Calculated properties

crystal, space group, system, method, result
TiNb2AlC2, P63/mmc, -, rev-vdW-DF2, density of states N(E) averaged over approximately EF ± 0.4 eV 0.308 states/eV per atom
Sc4Zn3CdSn4, "Imm2, no. 44", -, r2SCAN+D3(BJ), density of states N(E) averaged over approximately EF ± 0.4 eV 0.394 states/eV per atom
Ba2SrLa3Ca6, "I4mm, no. 107", -, r2SCAN+rVV10+SOC, density of states N(E) averaged over approximately EF ± 0.4 eV 1.397 states/eV per atom
Ta3Ag2, "Fmmm, no. 69", -, DFT (PBEsol), density of states N(E) averaged over approximately EF ± 0.4 eV 0.588 states/eV per atom; maximum zone-centre phonon frequency ω_max of the modelled cell 186.5 cm^-1
Ta3W2Cu, "P4/mmm, no. 123", -, HISS, density of states N(E) averaged over approximately EF ± 0.4 eV 0.702 states/eV per atom
W2Ti2S7Se, "P3m1, no. 156", "(0001)-plane biaxial strain: +3%, cell clamped out of plane", HSE06+D3(BJ), density of states N(E) averaged over approximately EF ± 0.4 eV 0.200 states/eV per atom; elastic strain energy 26.67 meV per atom; mean in-plane normal stress in the tension-positive convention 7.619 GPa
Sn3C3Pb2, R3m, -, DFT (PBEsol), density of states N(E) averaged over approximately EF ± 0.4 eV 0.284 states/eV per atom; maximum zone-centre phonon frequency ω_max of the modelled cell 1385 cm^-1
Pt2Se3S, "P2/m, no. 10", -, optB88-vdW, density of states N(E) averaged over approximately EF ± 0.4 eV 0.209 states/eV per atom